Simulation summary

A neutral Ga-site vacancy (V_{Ga}) (site 1 of 3) in intermetallic Ca2Pt3CuGa4 (P-4m2, #115) (calculated in a cell of 30 atoms) was studied in r²SCAN, where its mean outward shift of the defect site's first shell of neighbours equals 0.022 Å and its largest shift of a host atom equals 0.085 Å.

A neutral Y-site vacancy (V_{Y}) (site 1 of 2) in Y6As5S (C2/m, #12) (calculated in a cell of 36 atoms) was studied in r²SCAN, where its density of states within about 0.4 eV of the Fermi level equals 0.130 states/eV per atom.

Within HSE, the (100) face of indium aluminum antimonide (In2Al3Sb5) (I-4m2, #119) (6.7 Å thick film) is found to have an electron affinity of 4.60 eV.

Within GGA-PBEsol, intermetallic BaPtIn3(100) (I4mm, #107) (9.5 Å thick film) is found to have a density of states within about 0.2 eV of the Fermi level of 0.537 states/eV per atom.

Within LDA, a neutral O interstitial (O_{i}) in yttrium zinc manganese oxide (Y2ZnMnO6) (C2/m, #12) (pure-element reservoirs, 40-atom supercell) (remark: doubtful: it includes the strain energy of another functional's geometry) is found to have a formation energy of 2.42 eV.

intermetallic SrAu2Cu(10-10) (R-3m, #166) (5.1 Å thick film) was studied in r²SCAN (remark: doubtful), where its density of states within about 0.2 eV of the Fermi level equals 0.362 states/eV per atom.

Mg4AgAu5InHg (P2/m, #10) was studied in PET-MAD-S 1.6 (machine-learned potential), where its formation energy equals -0.41 eV per atom.

Within SG4, Bi replacing Sb (Bi_{Sb}) in Ti6CSb (R-3, #148) (on 1 of 4 sublattice sites) is found to have a density of states within about 0.4 eV of the Fermi level of 0.851 states/eV per atom.

Within MACE-MPA-0 (machine-learned potential), barium calcium zinc oxide (BaCaZn4O6) (C2/m, #12) (remark: doubtful: the cell and its end members may not have kept one structure) is found to have an energy of mixing from BaZn2O3 and CaZn2O3 in the Immm structure of 29.75 meV/atom.

A neutral In-site vacancy (V_{In}) (next to 3 As and 3 Sb) in In5As2Sb3 (C2/m, #12) (pure-element reservoirs, 30-atom supercell) was studied in HSE (remark: doubtful: it includes the strain energy of another functional's geometry), where its formation energy equals 0.13 eV.

A neutral Al interstitial (Al_{i}) in In3Al2AsSb4 (C2, #5) (calculated in a cell of 30 atoms) was studied in r²SCAN, where its largest shift of a host atom equals 0.274 Å.

The (010) surface of Cd4HgS4Se (Cm) (4.2 Å film) was studied in GGA-PBEsol, where its electron affinity equals 3.96 eV.

Within HSE, the (110) surface of Nb3W4Mo (P4mm) (9.0 Å film) is found to have a theoretical band gap of 0.00 eV.

Within SOGGA11, a neutral Pd-site vacancy (V_{Pd}) in yttrium palladium silicide (Y3Pd2Si3) (P21/m, #11) (pure-element reservoirs, 32-atom supercell) (remark: doubtful: it includes the strain energy of another functional's geometry) is found to have a formation energy of 2.16 eV.

Within r²SCAN, intermetallic Fe4Pt4Ni5 (I4/m, #87) is found to have a formation energy of -0.21 eV per atom.

Within HSE, a neutral Ca-site vacancy (V_{Ca}) in intermetallic Sr5Ca2 (C2/m, #12) (calculated in a cell of 28 atoms) is found to have a density of states within about 0.4 eV of the Fermi level of 1.028 states/eV per atom.

Within WC, Ag replacing Au (Ag_{Au}) (next to 6 Au, 6 La and 2 Sr) in intermetallic SrLa5Au6 (C2/m, #12) (on 1 of 18 sublattice sites) (remark: doubtful: it includes the strain energy of another functional's geometry) is found to have a substitution energy of 0.99 eV.

indium gallium arsenide (InGaAs2) (R-3m, #166) was studied in r²SCAN, where its density of states within about 0.4 eV of the Fermi level equals 0.478 states/eV per atom.

A substitutional Nb atom (Nb_{Ag}) in hcp Ag (P63/mmc, #194) (x_Nb = 6.25%) was studied in r²SCAN, where its density of states within about 0.4 eV of the Fermi level equals 0.387 states/eV per atom.

Within MACE-MPA-0 (machine-learned potential), a neutral In interstitial (In_{i}) in indium aluminum antimonide (In4AlSb5) (I-4, #82) (pure-element reservoirs, 40-atom supercell) is found to have a formation energy of 1.23 eV.

magnesium platinum boride (Mg2Pt6B) (Fm-3m, #225) was studied in r²SCAN, where its volume equals 14.7 Å³ per atom.

A neutral H interstitial in BaZrGeO5 (C2/c) (32-atom cell, from the pure elements) was studied in r²SCAN, where its formation energy equals 2.04 eV.

Within PET-OMat-S (machine-learned potential), Sc substituting for Ta in ZrTaIr2Si2 (P21/m) (1 in 4) is found to have a substitution energy of -0.82 eV.

Ag replacing Cd (Ag_{Cd}) in intermetallic Cs4CdZnPb2 (C2/m, #12) (on 1 of 4 sublattice sites) was studied in r²SCAN, where its lattice constant a equals 8.572 Å, its lattice constant b equals 12.06 Å, its lattice constant c equals 7.193 Å, its mean distance from the doped site to its 2 nearest neighbours equals 2.787 Å and its change in volume per atom equals -0.607 %.

NiVO4 (C2/c) was studied in optB88-vdW+U, where its largest spin moment on one atom equals 1.134 μB.

Within GGA-PBEsol, the (110) face of potassium silver telluride (KAg3Te2) (C2/m, #12) (13.0 Å thick film) is found to have a surface energy of 0.31 J/m².

intermetallic MnRu4FeGa2 (P4/mmm, #123) was studied in GGA-PBEsol (remark: doubtful: the average over energy may be far from the value at the Fermi level itself, and can even change the other way), where its spin polarisation near the Fermi level equals 43.66 %.

Within LDA, intermetallic Sc8Cd3Ag (C2/m, #12) is found to have a density of states within about 0.4 eV of the Fermi level of 1.435 states/eV per atom.

Ga substituting for Al (8-fold site) in HfNi4Al3 (R-3m) (1 in 12) was studied in r2SCAN+rVV10+SOC, where its substitution energy equals 0.62 eV.

Ta substituting for V in ZrNbV4 (F-43m) (1 in 16) was studied in r2SCAN+rVV10 (remark: doubtful: it includes the strain energy of another functional's geometry), where its substitution energy equals 0.08 eV.

Within HSE, the (11-20) surface of LaZrPd2Sb2 (P-3m1) (9.1 Å film) (remark: doubtful: it includes the strain energy of another functional's geometry) is found to have a surface energy of 1.14 J/m².

Within HSE, a neutral O interstitial in Ba5Au2O8 (I4/mmm) (30-atom cell) (remark: doubtful) is found to have a theoretical widest gap near the Fermi level of 1.317 eV and a net spin moment of the cell of 2 μB.